{"compound": "CeCoAl", "space_group": "C2/m", "method": "r2SCAN", "shortest Ce–Co bond length [Å]": 2.11, "shortest Co–Al bond length [Å]": 2.50}
{"compound": "AuCu2Sc4Zn", "space_group": "R-3m, no. 166", "method": "r2SCAN", "shortest Sc–Cu bond length [Å]": 2.76, "shortest Sc–Zn bond length [Å]": 2.85, "shortest Sc–Au bond length [Å]": 2.86}
{"compound": "Ca3O13P4", "space_group": "C2/c, no. 15", "method": "r2SCAN", "shortest P–O bond length [Å]": 1.49, "shortest Ca–O bond length [Å]": 2.31}
{"compound": "KMnO6Te", "space_group": "P312, no. 149", "method": "r2SCAN", "shortest Mn–O bond length [Å]": 1.86, "shortest Te–O bond length [Å]": 1.93, "shortest K–O bond length [Å]": 2.75}
{"compound": "NaCaNpBr6", "space_group": "P-31c", "method": "r2SCAN+U", "shortest Ca–Br bond length [Å]": 2.89, "shortest Np–Br bond length [Å]": 2.92, "shortest Na–Br bond length [Å]": 3.04}
{"compound": "O6PtSeSr", "space_group": "P312, no. 149", "method": "r2SCAN", "shortest Se–O bond length [Å]": 1.82, "shortest Pt–O bond length [Å]": 2.00, "shortest Sr–O bond length [Å]": 2.50}
{"compound": "Ba2CaO6Pd", "space_group": "Fm-3m, no. 225", "method": "r2SCAN", "shortest Pd–O bond length [Å]": 1.94, "shortest Ca–O bond length [Å]": 2.24, "shortest Ba–O bond length [Å]": 2.96}
{"compound": "Cl5NaPbZn", "space_group": "C2/c, no. 15", "method": "r2SCAN+rVV10", "shortest Zn–Cl bond length [Å]": 2.25, "shortest Na–Cl bond length [Å]": 2.55, "shortest Pb–Cl bond length [Å]": 2.64}
{"compound": "Ba3Bi2N2Sr3", "space_group": "P63/mmc, no. 194", "method": "r2SCAN+rVV10", "shortest Sr–N bond length [Å]": 2.60, "shortest Ba–N bond length [Å]": 2.69, "shortest Ba–Bi bond length [Å]": 3.75, "shortest Sr–Bi bond length [Å]": 3.75}
{"compound": "C22H42Cl4N4Pd", "space_group": "C2/m, no. 12", "method": "r2SCAN+rVV10", "shortest H–C bond length [Å]": 1.07, "shortest N–C bond length [Å]": 1.33, "shortest Pd–Cl bond length [Å]": 2.32}
{"compound": "body-centered cubic neodymium", "method": "r2SCAN", "shortest Nd–Nd distance [Å]": 3.60}
{"compound": "Br4GeMg", "space_group": "C2/m, no. 12", "method": "r2SCAN+rVV10", "shortest Mg–Br bond length [Å]": 2.68, "shortest Ge–Br bond length [Å]": 2.80}
{"compound": "Ga3MgRh4", "space_group": "R-3m, no. 166", "method": "r2SCAN", "shortest Rh–Ga bond length [Å]": 2.53, "shortest Mg–Rh bond length [Å]": 2.64}
{"compound": "Cl7Hg2K3", "space_group": "I4/mmm, no. 139", "method": "r2SCAN+rVV10", "shortest Hg–Cl bond length [Å]": 2.54, "shortest K–Cl bond length [Å]": 3.05}
{"compound": "CmAtBr2", "space_group": "C2/m, no. 12", "method": "r2SCAN+rVV10", "closest curium–bromine separation [Å]": 2.86, "closest curium–astatine separation [Å]": 3.17}
{"compound": "CrNaO6Ti2", "space_group": "C2/c, no. 15", "method": "r2SCAN+U", "shortest Ti–O bond length [Å]": 1.81, "shortest Cr–O bond length [Å]": 1.99, "shortest Na–O bond length [Å]": 2.32}
{"compound": "F2K2O5Pa2", "space_group": "I4/mmm, no. 139", "method": "r2SCAN", "shortest Pa–O bond length [Å]": 2.12, "shortest Pa–F bond length [Å]": 2.35, "shortest K–F bond length [Å]": 2.62}
{"compound": "cobalt indate (CoIn2O4)", "space_group": "Fd-3m, no. 227", "method": "r2SCAN+U", "shortest Co–O bond length [Å]": 2.04, "shortest In–O bond length [Å]": 2.18}
{"compound": "HMgTe", "space_group": "C2/m, no. 12", "method": "r2SCAN+rVV10", "shortest H–H distance [Å]": 0.74, "shortest Mg–Te bond length [Å]": 2.79}
{"compound": "CaZr2Pt2", "space_group": "I4/mmm", "method": "r2SCAN", "shortest Pt–Pt distance [Å]": 2.61, "shortest Zr–Pt bond length [Å]": 2.69, "shortest Ca–Zr bond length [Å]": 3.54}
{"compound": "AlInNi6", "space_group": "P4/mmm, no. 123", "method": "r2SCAN", "shortest Ni–Al bond length [Å]": 2.48, "shortest Ni–Ni distance [Å]": 2.48, "shortest Ni–In bond length [Å]": 2.56}
{"compound": "CoTe8Ti4", "space_group": "C2/m, no. 12", "method": "r2SCAN+rVV10", "shortest Co–Te bond length [Å]": 2.69, "shortest Ti–Te bond length [Å]": 2.73}
{"compound": "Li4Sc3GaS8", "space_group": "R-3m", "method": "r2SCAN", "shortest Ga–S bond length [Å]": 2.50, "shortest Sc–S bond length [Å]": 2.57, "shortest Li–S bond length [Å]": 2.63}
{"compound": "Ni9CuSn2", "space_group": "P4/mmm", "method": "r2SCAN", "shortest Ni–Cu bond length [Å]": 2.46, "shortest Ni–Ni distance [Å]": 2.46, "shortest Ni–Sn bond length [Å]": 2.58}
{"compound": "C40 NbSi2", "space_group": "P6222", "method": "r2SCAN", "shortest Si–Si distance [Å]": 2.56, "shortest Nb–Si bond length [Å]": 2.61}
{"compound": "AcCuO3Rb", "space_group": "C2/m, no. 12", "method": "r2SCAN+U", "shortest Cu–O bond length [Å]": 1.93, "shortest Ac–O bond length [Å]": 2.51, "shortest Rb–O bond length [Å]": 2.90}
{"compound": "MgNiO6Te2", "space_group": "C2/c, no. 15", "method": "r2SCAN+U", "shortest Te–O bond length [Å]": 1.87, "shortest Mg–O bond length [Å]": 2.02, "shortest Ni–O bond length [Å]": 2.08}
{"compound": "Tl2Cu2ThTe4", "space_group": "C2/m", "method": "r2SCAN+rVV10", "shortest Cu–Te bond length [Å]": 2.64, "shortest Th–Te bond length [Å]": 3.11, "shortest Tl–Te bond length [Å]": 3.39}
{"compound": "Br6Cl2Mn3Na2", "space_group": "R-3m, no. 166", "method": "r2SCAN+U+rVV10", "shortest Mn–Cl bond length [Å]": 2.59, "shortest Mn–Br bond length [Å]": 2.69, "shortest Na–Br bond length [Å]": 2.93}
{"compound": "Cs10I4O3", "space_group": "I4/mmm, no. 139", "method": "r2SCAN+rVV10", "shortest Cs–O bond length [Å]": 2.73, "shortest Cs–I bond length [Å]": 3.93}
{"compound": "B2Ca3Ni7", "space_group": "R-3m, no. 166", "method": "r2SCAN", "shortest Ni–B bond length [Å]": 1.99, "shortest Ni–Ni distance [Å]": 2.48, "shortest Ca–Ni bond length [Å]": 2.89}
{"compound": "diphosphorus tetroxide (P4O8)", "space_group": "C2/c, no. 15", "method": "r2SCAN+rVV10", "shortest P–O bond length [Å]": 1.45}